- InNbTe₃ in P1̄: r²SCAN+rVV10 (remark: the magnetic order is undecided) net magnetic moment μ 0.1 Bohr magnetons per atom